Simulation summary

rev-vdW-DF2 gives an ordered monolayer of the carboxylic acid C12H22O2 (R-COOH → RCOO* + ½ H2, R = undec-10-enyl) on clean tungsten (110) surface (surface density 4.72 molecules per nm², 1 in each cell) (remark: this kind of calculation missed its lab check; such tilts were far too large; a carboxylate has bent over, and binds through its carbon too) a θ_tilt of the chains (vs surface normal) of 35 degrees.

r²SCAN molecular dynamics predicts that the recoil ejection of H from the surface of α-cristobalite SiO2(101) bearing 4.9 F per nm², subsequently dosed with 4.9 HF per nm² (kick along the outward normal to the H atom and not to its ligands, which has 1 H-F bond to the surface or its ligands and lies 1.16 Å below the highest atom, 1.63 nm² cell at 0 K) (remark: not checked against measurements; may be off, as the trajectory didn't conserve energy well) has a recoil energy threshold of 7.25 eV and a recoil threshold in units of the frozen-atom removal energy of 1.13.

r²SCAN gives an O atom (bonded to 2 Ga and 1 Zn; 3.89 Å from the defect) at interstitial H (charge +1; as a hydroxyl; nearest metals Ga at 2.3 Å, Ga at 2.4 Å, Ga at 2.6 Å, Zn at 2.6 Å and Zn at 3.0 Å) in amorphous Ga-Zn-O with Ga:Zn = 2:1 (remark: such values missed their lab check; a learned potential made the glass) an oxygen-17 quadrupolar coupling C_Q of 5.71 MHz and a η (EFG) of 0.41.

harmonic transition-state theory on rev-vdW-DF2 predicts that the reaction HCHO* → HCO* + H* on Ru(0001) precovered with 11.8 O per nm² (1.02 nm² cell) (remark: this method missed its lab check on clean surfaces' barriers; the barrier may be too high, as the path starts above the reactants' lowest state; any barrier to entering the layer is left out) has a log10 of the reactive sticking coefficient at 300 °C, neglecting site blocking by the layer of -5.0.

RPBE predicts that an ordered alloy with B substituting for 1 of 8 Al atoms in AlN in P63mc, no. 186 (wurtzite phase, neutral Al7BN8 cell with P3m1 symmetry, sheared on the (10-10) plane in the [-12-10] direction, all other stresses relaxed to zero) (remark: not checked against measurements; the structure may change to another form before the highest stress; earlier instabilities weren't tested) has an engineering shear strain at peak shear stress of 21.8 % and a relative change in theoretical shear strength compared with the undoped material of -18.4 %.

RPBE on r²SCAN geometries gives Na diffusion by exchange with a vacancy in NbC in Fm-3m, no. 225 (substitutional on the Nb site, paired with V_Nb) (remark: not checked against measurements; the ideal crystal is unstable in this method; an upper bound; activation energies built on it missed their lab check) a barrier to long-range 3D migration of 4.13 eV and a highest transition-state energy among the impurity hops, referenced to the ground-state impurity–vacancy complex of 2.55 eV.

transition-state theory on rev-vdW-DF2 with r²SCAN+rVV10's prefactor predicts that a single Ta adatom on bare TaC(100) (remark: the same calculation in r2SCAN+rVV10 missed its lab check on barriers) has a site-to-site jump frequency per path along the easiest direction at 25 °C of 2.8e+07 s⁻¹, a site-to-site jump frequency per path along the easiest direction at 100 °C of 3.1e+08 s⁻¹, a site-to-site jump frequency per path along the easiest direction at 250 °C of 4.8e+09 s⁻¹ and a site-to-site jump frequency per path along the easiest direction at 400 °C of 2.2e+10 s⁻¹.

HSE06 on r²SCAN geometries gives an O atom (bonded to 3 Ga; 3.99 Å from the defect) at an O vacancy holding one H (charge +1; as H on metal; the missing O was bonded to 3 Ga; nearest metals Ga at 1.7 Å, Ga at 1.9 Å, Ga at 2.3 Å, Ga at 3.0 Å and Ga at 3.7 Å) in amorphous Ga2O3 (remark: such values missed their lab check; a learned potential made the glass) an oxygen-17 quadrupolar coupling C_Q of 4.32 MHz.